Computed values

We ran r²SCAN with HSE06 band edges + a polaron self-interaction correction on Y on Ta's site in ferroelectric LiTaO3 (R3c) (in the growth that favours it most, with chemical potentials relative to the elements of -8.48 eV for Y and -8.51 eV for Ta) (remark: not checked against measurements) and found that its charge-state -1 formation energy (EF at the VB maximum) is 5.61 eV.